First-principles data

With r2SCAN meta-GGA, we obtain for KNa₂BN₂ (#139) an electronic dielectric constant of 3.01, a lowest zone-center optical phonon frequency of 90 1/cm, a highest zone-centre phonon wavenumber with the longitudinal-optical (LO) correction of 1766 1/cm and an average frequency of the IR-active modes of 120 1/cm.